Calculated properties

PET-OMAD-S+D3(BJ) (machine-learned potential) run on Hf3SnO8 (P-43m) finished: mean atomic volume = 11 Å³/atom
RPA@r2SCAN run on RbHCl2 (I4/mcm) finished: E_form = -1.4 eV atom⁻¹
optB88-vdW run on CrTiWN3 (P3m1) finished: DOS within ~0.2 eV of EF = 0.457 states/eV per atom
M06 run on InAl3AsSb3 (Cm) finished: theoretical lowest direct bandgap = 1.445 eV